* V₈Cr (No. 139): DFT-HSE06 density of electronic states g(E) within roughly 0.2 eV on either side of the Fermi level 1.175 states/eV per atom
* TaSe2 (R-3m), sheet, 2 layers: vdW-DF2 density of electronic states g(E) within roughly 0.2 eV on either side of the Fermi level 0.701 states/eV per atom
* Cu₂CdSiS₃Te (No. 8), Bi-for-S substitution (Bi_{S}) (site 1 of 2), 1 in 12: DFT-PBEsol (remark: doubtful) energy of substitution 2.52 eV
* ZrFeNi₃Pd (No. 160): PET-OMat-S (machine-learned potential) Θ_D (elastic) 404.4 K
* Pd₂AgCu₅ (No. 139), neutral vacancy on the Ag sublattice (V_{Ag}), 32-atom cell, from the pure elements: DFT-r2SCAN E_f 0.97 eV
* ZnSnAsSb (Cc), Ga substituting for Zn, 1 in 8: DFT-HSE06 (remark: doubtful: it includes the strain energy of another functional's geometry) energy of substitution 0.67 eV
* HfNb3Rh12 (Im-3m): DFT-r2SCAN density of electronic states g(E) within roughly 0.4 eV on either side of the Fermi level 0.629 states/eV per atom, excess enthalpy over a mechanical mixture of Pm3̄m NbRh₃ and Pm3̄m HfRh₃ -9.772 meV per atom
* Mn₃Fe₂Ge₃ (No. 193): PBEsol+DMFT long-time d-shell moment in the paramagnet (maximum over sites) 3.094 μB, maximum short-time (τ = 0) d-shell moment 3.351 μB